First-principles data

1. cubic Li$_{2}$S: r²SCAN formation energy -1.51 eV per atom [observed: formation enthalpy -106.9 kcal/mol, or -1.545 eV/atom (298 K)]